crystal & symmetry & case & method & N(E) within ~0.2 eV of E$_{F}$ [states/eV per atom] \\
\hline
PbSi3C2Ge2 & Cmm2 & -1% uniaxial strain along [001] & r²SCAN+rVV10 & 0.253 \\